Calculated properties

Crystal & Symmetry & System & Functional & Magnetic moment per atom [μB/atom] \\
\hline
SrAcFeO4 & I4mm & spins parallel & HSE06 & 0.71 \\
tetragonal Ba2YFe3O8 & #123 & -1.5% biaxial strain parallel to (100) & r²SCAN & 1.03 \\
tetragonal Ni5PtAl2 & #139 & - & HSE06 & 0.30 \\
monoclinic Ag7Co3 & #12 & - & r²SCAN & 0.57 \\
FeCo3 & Pmmn & - & BEEF-vdW & 1.04 \\
cubic C4H12Br4FeAs & #216 & under 1 GPa & LDA & 0.23 \\
monoclinic PtFe5 & #12 & ferromagnetic & LDA & 2.20 \\
FeAg3F7 & Cmmm & - & PBEsol & 0.36 \\